DFT results

[PBEsol] TiGe in Pnma: ΔEf = -0.67 eV per atom
[r2SCAN+rVV10] K3AsSe3 in P213: ΔEf = -1.07 eV per atom